Simulation summary

With r²SCAN+rVV10, we obtain for a free-standing (001) film of 6 cation layers cut from tetragonal (P42/nmc) Hf0.5Zr0.5O2 (indexed on a 3.6 × 3.6 × 5.2 Å cell, Hf and Zr in alternate planes, with 1 × (3 O replaced by 2 N) on each face per 26 Å² cell) (remark: not checked against measurements; the film left that phase as it relaxed, and what it became depends on the search) a mean cation Bader charge Q_B in cation layer 1 from the surface, averaged over the upper and lower faces of 2.46 e, a mean cation Bader charge Q_B in cation layer 2 from the surface, averaged over the upper and lower faces of 2.57 e and a mean cation Bader charge Q_B in cation layer 3 from the surface, averaged over the upper and lower faces of 2.67 e.